Computed values

formula	symmetry	functional	result
monoclinic GeSe4Sn	P2/m	r2SCAN+D3(BJ)	density of states within about 0.4 eV of the Fermi level 0.166 states/eV per atom
hexagonal Ge5MgMn6Sn	P-6m2	DFT (LDA)	density of states within about 0.4 eV of the Fermi level 0.756 states/eV per atom; spin polarisation near the Fermi level -0.47 %; largest spin moment on one atom 2.005 μB